Calculated properties

We ran r2SCAN on the (011) surface of GeO2 in Pbcn and found that its E_surf is 1.40 J/m2.
We ran r2SCAN on the (010) surface of CeSi in Cmcm (remark: on (010), next to Ce) and found that its E_ads(dissociated H2, adjacent fragments, r2SCAN) is -1.00 eV.
When CaNi6InN2 in Fm-3m is calculated with r2SCAN, the ρ is 7.67 g/cm^3, the energy above the convex hull of competing phases is 182 meV/atom, the cohesive energy is 4.31 eV atom⁻¹ and the N(EF) is 0.63 per eV per atom.
When Na2B5C2N3 in C2/c is calculated with r2SCAN, the K0 is 113 GPa.
We ran r2SCAN on the (1 0 1) facet of tetragonal TaPt intermetallic in #123 and found that its WF is 4.87 eV.
When tetragonal CoNi2Zn intermetallic in #123 (elements: metals) is calculated with r2SCAN, the minimum site-exchange energy of two unlike atoms is 0.28 eV.
We ran r²SCAN+rVV10 on monoclinic Al6AsP5 in #5 and found that its K0 is 89 GPa.
We ran r2SCAN on monoclinic Be2BPN4 in #7 and found that its shear modulus of elasticity is 239 GPa and its E-modulus is 555 GPa.
We ran r2SCAN on tetragonal Nb2Pt3 intermetallic in #139 and found that its ρ is 15.72 g/cm^3, its cohesive energy is 6.32 eV atom⁻¹ and its N(EF) is 0.871 per eV per atom.
When the (100) surface of AcI3 in P21/m is calculated with r²SCAN+rVV10, the E_surf is 0.19 J/m2.
When triclinic GdHf3Ti7AsO24 in #1 is calculated with HSE06, the theoretical energy gap is 4.74 eV.
We ran r²SCAN+U on beta-sodium metavanadate in #62 and found that its K0 is 48 GPa.